Q: What does DFT (r2SCAN) give for AgCu₂AsS₄ (I4̄2m)?
A: The principal component of the electric field gradient at the arsenic site is 0.28 ×10²¹ V/m², the As quadrupolar asymmetry parameter η_Q is 0.00, the magnitude of C_Q(As) is 2.13 MHz, the maximum arsenic nuclear quadrupole resonance (NQR) frequency is 1.06 MHz, the principal component of the electric field gradient at the sulfur site is 19.1 ×10²¹ V/m² and the S quadrupolar asymmetry parameter η_Q is 0.13.

Task: estimate the DFT (r2SCAN) result for Ca3In2N4 (C2/c).
Answer: effective mass of holes at an angle of 7° to [101] 0.42 m_0, effective mass of holes at an angle of 26° to [101̄] 1.4 m_0 and m*_h,b 1.6 m_0